When the (10-10) facet of ZnAu2Mg3 (No. 164) is calculated with r²SCAN, the γ_surf is 0.96 J/m^2.
When the (102) surface of ZrFe3Ge2 (Pmmn) is calculated with r²SCAN, the γ_surf is 1.83 J/m^2.
We ran r²SCAN on the (010) surface of Ca2Zn7Ga (Amm2) and found that its γ_surf is 0.98 J/m^2.
We ran r²SCAN on the (2 0 -1) facet of Cr5S8 (No. 12) and found that its γ_surf is 0.64 J/m^2.
We ran r2SCAN+rVV10 on the (01-12) facet of La2SeS2 (No. 164) and found that its γ_surf is 0.71 J/m^2.
We ran r²SCAN on the (1 0 1) facet of SrTeO4 (No. 60) and found that its γ_surf is 0.69 J/m^2.
We ran r²SCAN on the (10-10) facet of wurtzite LiCl and found that its γ_surf is 0.25 J/m^2.
When the (0 0 1) facet of monoclinic SnLi2O3 is calculated with r²SCAN, the γ_surf is 0.77 J/m^2.